At the hybrid DFT (HSE06) level, the Cu3Ti2Si(10-10) surface (space group P63/mmc, no. 194) (12.6 Å thin film) shows a computed band gap of 0.0 eV.
According to hybrid DFT (HSE06), the Al5Y4La(110) surface (space group P4/mmm, no. 123) (10.2 Å thin film) has a computed band gap of 0.0 eV.